At the PET-MAD-S 1.6 (machine-learned potential) level, Ag2CdTl (space group Pmm2) shows an E_f of 0.06 eV atom⁻¹.
At the GGA-PBE level, BaPbHf2O6 (space group P4/mmm) (remark: doubtful: it includes the strain energy of another functional's geometry) shows an E_f of -3.01 eV atom⁻¹.
According to GGA-PBEsol, perovskite Ti3AlC has an E_f of -0.64 eV atom⁻¹.
According to LAK, Bi2MnFeO6 (space group R3) (remark: doubtful: it includes the strain energy of another functional's geometry) has an E_f of -1.59 eV atom⁻¹.
At the LDA level, Hg6PAs3 (space group R-3m) shows an E_f of 0.32 eV atom⁻¹.
According to PET-MAD-S 1.6 (machine-learned potential), InBSeF4 (space group F-43m) has an E_f of -2.12 eV atom⁻¹.
According to GGA-PBEsol, ilmenite CdSnO3 has an E_f of -1.52 eV atom⁻¹.
At the PW91 level, Ti2Mo2CN (space group Cmmm) (remark: doubtful: it includes the strain energy of another functional's geometry) shows an E_f of -0.69 eV atom⁻¹.